dielectric stack of HfO2 on nitrided SiO2 on the (001) surface of silicon, Hf atom (bonded to 3 O at 1.90 to 2.29 Å and 2 N at 2.05 to 2.22 Å; 0.5 Å into the amorphous SiO2 from the SiO2/HfO2 interface nearest the channel's lower face) in a stack | PBEsol ΔSCF on HSE06 geometries (remark: atoms' shifts narrowly missed their lab check; one small model of the interface; a final state kept from drawing electrons into an empty level; the frozen core made Hf's shifts 21% too large in test molecules; includes this model's interface dipole) | Hf 4f BE shift (reference: mean peak position inside the amorphous HfO2 film) -0.44 eV | Hf 4f binding-energy shift in the initial-state approximation, referenced to the mean line inside the amorphous HfO2 layer -0.60 eV | final-state contribution to the Hf 4f core-level shift relative to the mean line inside the amorphous HfO2 0.16 eV
amorphous HfO2 on an amorphous InGaZn4O7 substrate, added Hf atom (bonded to 6 O at 2.02 to 2.17 Å; 2.0 Å into the amorphous InGaZn4O7 from the interface) at Hf on Zn's site with added H (charge +3; 3.5 Å into the amorphous InGaZn4O7 from the interface) in a stack | r2SCAN ΔSCF on HSE06 geometries (remark: atoms' shifts narrowly missed their lab check; one small model of the interface; includes a wider rearrangement of the stack; the frozen core made Hf's shifts 21% too large in test molecules; includes this model's interface dipole) | Hf 4f XPS peak shift toward higher binding energy from the average position inside the amorphous HfO2 before the defect is introduced 0.26 eV
orthorhombic Hf0.5Zr0.5O2(100)/amorphous SiO2 stack, Hf atom (bonded to 1 H at 2.02 Å and 7 O at 2.07 to 2.29 Å; bonded to the added H; 3.7 Å into the orthorhombic Hf0.5Zr0.5O2 from the interface) at interstitial H (charge -1; 4.2 Å into the orthorhombic Hf0.5Zr0.5O2 from the interface) in a stack | r2SCAN ΔSCF on HSE06 geometries (remark: atoms' shifts narrowly missed their lab check; one small model of the interface; the alloy is an ordered stand-in; the frozen core made Hf's shifts 21% too large in test molecules) | Hf 4f core-level binding-energy shift relative to the mean line inside the defect-free orthorhombic Hf0.5Zr0.5O2 -0.30 eV
amorphous HfO2 on an amorphous In3GaZn2O8 substrate, Hf atom (bonded to 6 O at 2.04 to 2.20 Å; 2.4 Å from the defect's centre; 1.3 Å into the amorphous HfO2 from the interface) at an O vacancy (charge 0; 0.7 Å into the amorphous In3GaZn2O8 from the interface) in a stack | r2SCAN ΔSCF on HSE06 geometries (remark: atoms' shifts narrowly missed their lab check; one small model of the interface; the frozen core made Hf's shifts 21% too large in test molecules) | Hf 4f core-level shift relative to the same atom in the defect-free structure -0.08 eV
Mo(110)/m-HfO2(010)/Mo(110) (+5.6 O/nm²), Hf atom (bonded to 1 N at 2.03 Å and 5 O at 2.11 to 2.21 Å; bonded to the added N; 3.2 Å into the monoclinic HfO2(010) from the electrode's outer plane) at N on O's site (4.5 Å into the monoclinic HfO2(010) from the electrode's outer plane) in a stack | LAK ΔSCF on r2SCAN geometries (remark: atoms' shifts narrowly missed their lab check; one small model of the interface; without the defect, a final state screened by an electron from the metal, up to 1 eV under the poorly screened one; the frozen core made Hf's shifts 21% too large in test molecules) | Hf 4f core-level shift relative to the same atom in the defect-free structure -0.50 eV
1L MoS2 covered by amorphous HfO2, Hf atom (bonded to 5 O at 1.94 to 2.55 Å and 1 S at 2.92 Å; 2.0 Å from the defect's centre; 1.4 Å into the amorphous HfO2 from the interface) at an O dangling bond (backed by two Hf) (charge -1; 1.2 Å into the amorphous HfO2 from the interface) in a stack | HSE06 ΔSCF on HSE06+D3(BJ) geometries (remark: atoms' shifts narrowly missed their lab check; one small model of the interface; the frozen core made Hf's shifts 21% too large in test molecules) | Hf 4f XPS peak shift toward higher binding energy from the average position inside the amorphous HfO2 before the defect is introduced -0.87 eV
baddeleyite-type HfO2, pair made of a S atom occupying an O lattice site and an O vacancy defect (S_{O}–Vac_{O}), charge -2, on the O site with 3 Hf at 2.04 to 2.14 Å, atom: Hf with 5 O at 2.08 to 2.24 Å and 1 S at 2.41 Å, 2.1 Å from the defect | r2SCAN ΔSCF (remark: such values missed their lab check, which had only other elements; the frozen core may make Hf's shifts 10 to 20% too large; less sure, as charge may have moved towards the hole) | Hf 4f core-level binding energy shift from the defect-free crystal -2.05 eV | final-state contribution to the Hf 4f core-level shift relative to the perfect crystal -1.16 eV
1L WS2 covered by amorphous HfO2, Hf atom (bonded to 5 O at 1.92 to 2.19 Å; 2.5 Å from the defect's centre; 6.7 Å into the amorphous HfO2 from the interface) at an O vacancy (charge +2; 5.2 Å into the amorphous HfO2 from the interface) in a stack | r2SCAN ΔSCF on HSE06+D3(BJ) geometries (remark: atoms' shifts narrowly missed their lab check; one small model of the interface; includes a wider rearrangement of the stack; the frozen core made Hf's shifts 21% too large in test molecules) | Hf 4f core-level shift relative to the same atom in the defect-free structure 0.66 eV
Hf0.5Zr0.5O2/SiO2 gate stack on Si(001), Hf atom (bonded to 5 O at 1.89 to 2.17 Å; 2.9 Å from the defect's centre; 2.8 Å into the amorphous Hf0.5Zr0.5O2 from the SiO2/Hf0.5Zr0.5O2 interface nearest the channel's lower face) at interstitial H (charge +1; 4.9 Å into the amorphous Hf0.5Zr0.5O2 from the SiO2/Hf0.5Zr0.5O2 interface nearest the channel's upper face) in a stack | r2SCAN ΔSCF on HSE06 geometries (remark: atoms' shifts narrowly missed their lab check; one small model of the interface; a final state kept from drawing electrons into an empty level; the frozen core made Hf's shifts 21% too large in test molecules) | Hf 4f XPS peak shift toward higher binding energy from the average position inside the amorphous Hf0.5Zr0.5O2 before the defect is introduced 0.14 eV
monoclinic ZrO2 [P21/c], Hf on Zr's site next to interstitial O, charge +2, atom: Hf with 7 O at 2.03 to 2.27 Å, part of the defect | r2SCAN ΔSCF (remark: such values missed their lab check, which had only other elements; the frozen core may make Hf's shifts 10 to 20% too large) | ΔEB(Hf 4f) relative to Hf_Zr (q = 0) 0.54 eV | initial-state component of the Hf 4f XPS chemical shift, referenced to hafnium substituting for zirconium in the 0 charge state 0.54 eV | Hf 4f XPS shift due to final-state effects (referenced to hafnium substituting for zirconium in the 0 charge state) 0.00 eV
hafnon (HfSiO4), pair made of a P atom occupying a Si lattice site and a Hf vacancy defect (P_{Si}–Vac_{Hf}), charge -1, atom: Hf with 7 O at 1.96 to 2.22 Å, 3.6 Å from the defect | r2SCAN ΔSCF (remark: such values missed their lab check, which had only other elements; the frozen core may make Hf's shifts 10 to 20% too large) | Hf 4f core-level binding energy shift from the defect-free crystal -0.52 eV | initial-state term of ΔEB(Hf 4f) (defective minus perfect crystal) -0.58 eV | final-state contribution to the Hf 4f core-level shift relative to the perfect crystal 0.06 eV
monoclinic HfO2(001) between TaN(001) electrodes, Hf atom (bonded to 5 O at 1.99 to 2.25 Å and 1 Cl at 2.52 Å; bonded to the added Cl; 3.5 Å into the monoclinic HfO2(001) from the electrode's outer plane) at Cl on O's site (2.2 Å into the monoclinic HfO2(001) from the electrode's outer plane) in a stack | r2SCAN ΔSCF (remark: atoms' shifts narrowly missed their lab check; one small model of the interface; the stack has a lower, rebuilt form; without the defect, a final state screened by an electron from the metal, up to 1 eV under the poorly screened one; a final state screened by an electron from the metal, up to 1 eV under the poorly screened one; the frozen core made Hf's shifts 21% too large in test molecules) | Hf 4f core-level shift relative to the same atom in the defect-free structure -0.07 eV